ωB97X-D3(BJ) gives gaseous Zr(vinyl)(NMe2)3 (name: tris(dimethylamido)(vinyl)zirconium) a center–ligand internuclear distance R(Zr–C) of 2.261 Å, a center–ligand internuclear distance R(Zr–N) of 2.028 Å, a minimum bond angle θ(C–Zr–N) of 107 °, a maximum C-Zr-N angle of 108 °, a minimum bond angle θ(N–Zr–N) of 111 ° and a maximum N-Zr-N angle of 112 °.